DFT results

## Hf6SnBi2 [P-62m, hexagonal], P-62m order with 42% unlike pairs
r2SCAN+SOC results
remark: doubtful: it includes the strain energy of another functional's geometry
relative energy vs. the P-62m ordering with 50% heteroatomic pairs: 32.12 meV per atom

## Hf6GeAs2 [P3, trigonal]
PBEsol results
relative energy vs. the P-62m ordering with 50% heteroatomic pairs: 0.082 meV per atom

## Zr6GeBi2 [P-62c]
PBEsol results
relative energy vs. the P-62m ordering with 50% heteroatomic pairs: 117.6 meV per atom

## Zr3Ru3Si2Ge [P-62m, hexagonal], P-62m order with 42% unlike pairs
PET-OMAD-S (machine-learned potential) results
relative energy vs. the P-62m ordering with 50% heteroatomic pairs: -47.35 meV per atom